Simulation summary

| Compound | Space group | System | Method | Remark | Result |
|---|---|---|---|---|---|
| Ni2Zr2GeSb | I-42d | (110) surface plane, 6.3-Å-thick slab | r2SCAN | - | specific surface energy 1.64 J/m² |
| Ba3Cu6SiGe2 | C2/m | - | r2SCAN | - | bulk modulus B_0 61 GPa |
| A15 Ti3Ir | Pm-3n | Zn substituting for Ir, 1 in 8 | PBEsol | - | D(E) averaged from about 0.4 eV below to about 0.4 eV above E_F 1.287 states/eV per atom |
| In2PdIrBa | P4/nmm | (100) surface plane, 9.3-Å-thick slab | HSE06 | - | work function 3.53 eV |
| TiPd7Cu4 | P-3m1 | - | PBEsol | without LO-TO splitting | highest optical phonon frequency at Γ 245 cm-1 |
| K2NiF4-type ZrBa2O4 | - | Gd incorporated on the Ba sublattice, site fraction 1/10 | r2SCAN | - | ΔE_sub 1.12 eV |
| HgZn7SeTe7 | Pm | neutral Zn vacancy (site 2 of 7), 32-atom cell, from the pure elements | PBEsol | - | formation enthalpy 2.02 eV |
| Cd2HgSe3 | R3 | neutral Cd-on-Hg antisite (site 2 of 2), 24-atom cell, from the pure elements | LDA | doubtful: it includes the strain energy of another functional's geometry | formation enthalpy -0.66 eV |
| GaZnPdRh | P4mm | (110) surface plane, 6.4-Å-thick slab | TASK | - | work function 4.33 eV |
| L10 FeNi | P4/mmm | Sn incorporated on the Ni sublattice, with 6.25% tin | r2SCAN | - | D(E) averaged from about 0.4 eV below to about 0.4 eV above E_F 0.607 states/eV per atom; spin polarisation near the Fermi level -51.40 %; total magnetic moment per cell 54.44 Bohr magnetons; maximum site-projected spin moment 2.899 Bohr magnetons |
| Nb3V4Sn2 | P-3m1 | (11-20) surface, 9.0 Å film | HSE06 | - | work function 4.21 eV |
| Sn6Fe4Mg | I-42m | (100) surface plane, 9.8-Å-thick slab | PBEsol | - | work function 4.30 eV |
| Ca4As7P | Cm | - | AM05 | doubtful: it includes the strain energy of another functional's geometry | enthalpy of formation -0.72 eV atom⁻¹ |
| IrTa | Pmma | Co incorporated on the Ir sublattice (site 2 of 2), site fraction 1/12 | r²SCAN+rVV10 | - | D(E) averaged from about 0.4 eV below to about 0.4 eV above E_F 0.746 states/eV per atom |
| ordered In0.25Al0.75N | Pm | neutral N vacancy (site 3 of 8), vs. pure elements, 32 atoms/cell | SevenNet-0 (machine-learned potential) | - | formation enthalpy 3.21 eV |
| Ga2Ni4La2Ca | C2/m | Cu incorporated on the Ni sublattice (4-fold site), site fraction 1/12 | SOGGA | - | D(E) averaged from about 0.4 eV below to about 0.4 eV above E_F 0.662 states/eV per atom |
| Mg3Ni2PdGa3 | P-6 | - | r2SCAN | - | theoretical density 6.251 g/cm^3; ⟨d_NN⟩ 2.581 Å; lattice parameter a 7.179 Å; unit-cell parameter c 3.011 Å; average bond length from Pd to its 11 closest atoms 2.759 Å; average bond length from Ni to its 11 closest atoms 2.682 Å |
| KFrCl2 | R-3m | neutral Cl vacancy, supercell size: 28 atoms | LDA | doubtful | total magnetic moment per cell 0.003 Bohr magnetons; maximum site-projected spin moment 0.000 Bohr magnetons |
| cubic strontium titanate | - | neutral Ti on the Sr site, supercell size: 40 atoms | r2SCAN | doubtful: the cell's symmetry or starting geometry may have kept it from a lower structure | mean radial displacement of the defect's first coordination shell (positive outward) -0.035 Å; maximum host-atom displacement Δr_max 0.035 Å |
| Nb6Ta2Ti | C2/m | - | r2SCAN | - | lattice parameter a 13.65 Å; b 4.668 Å; unit-cell parameter c 5.442 Å; theoretical density 9.961 g/cm^3; ⟨d_NN⟩ 2.810 Å; angle between the a and c axes of the conventional cell 111.6 degrees |
| GeSb2Se2Te2 | Cm | - | r²SCAN50 | - | theoretical largest eigenvalue gap in the neighborhood of the Fermi level 1.720 eV; theoretical E_LUMO − E_HOMO 1.720 eV |
| ordered Mg0.25Hg0.75Se0.5Te0.5 | Cmm2 | - | N12-SX | - | theoretical largest eigenvalue gap in the neighborhood of the Fermi level 0.697 eV; theoretical E_LUMO − E_HOMO 0.697 eV |
| FeAlGe | P4/nmm | - | PBEsol+DMFT | - | largest paramagnetic-state d-shell local moment at long times 0.246 Bohr magnetons; max. d-shell μ_inst 1.658 Bohr magnetons; quasiparticle mass renormalization 1.331 |
| TaRuFeAl | F-43m | Mn substituting for Fe, 1 in 8 | PBEsol | - | theoretical E_LUMO − E_HOMO 0.000 eV |
| PtRu | P4/nmm | (110) surface plane, 3.8-Å-thick slab | MACE-MPA-0 (machine-learned potential) | - | specific surface energy 2.40 J/m² |
| Hf4ScN4 | I4/m | (001) surface plane, 4.5-Å-thick slab | r2SCAN | - | work function 2.50 eV |
| ordered In2.5Al0.5N2P | P3m1 | Zn incorporated on the In sublattice (site 5 of 5), with 20% zinc | r²SCAN+SOC | - | D(E) averaged from about 0.4 eV below to about 0.4 eV above E_F 0.141 states/eV per atom |
| cesium nickel bromide | P63/mmc | neutral interstitial H atom, vs. pure elements, 30 atoms/cell | r2SCAN | - | formation enthalpy 1.08 eV |
| AgTeI | C2/m | (010) surface plane, 4.2-Å-thick slab | PBEsol | - | ⟨d_NN⟩ 2.630 Å; film thickness (nucleus to nucleus) 2.729 Å; min. internuclear distance 2.612 Å |
| HgBa2Sb2 | Cmc21 | neutral Hg vacancy, vs. pure elements, 30 atoms/cell | SevenNet-l3i5 (machine-learned potential) | - | formation enthalpy 0.60 eV |
| Zr5Si3 | P-31m | Ge incorporated on the Si sublattice, site fraction 1/18 | HSEsol | - | D(E) averaged from about 0.4 eV below to about 0.4 eV above E_F 0.355 states/eV per atom |
| Ag2ScY3 | P4/mmm | - | HSE06 | doubtful: it includes the strain energy of another functional's geometry | enthalpy of formation -0.19 eV atom⁻¹ |